crystal, symmetry, system, theory, WF [eV]
orthorhombic VCr2Ga(011), "Ama2, No. 40", "outermost layer a half-occupied layer of Cr, subsurface VCrGa", DFT-r2SCAN, 4.19